DFT results

With PBEsol, we obtain for hexagonal ordered Ta0.5Nb0.5N [P-6, #174] (on the lattice of TaVN2) an average distance from each atom to its closest neighbor of 2.029 Å and a d_avg (Nb site to first-shell neighbours) of 2.047 Å.
With PBE, we obtain for cubic IrSi [Pm-3m, #221] (on the lattice of CoSi) an average distance from each atom to its closest neighbor of 2.412 Å and an average Ir-site bond length (8 nearest neighbors) of 2.412 Å.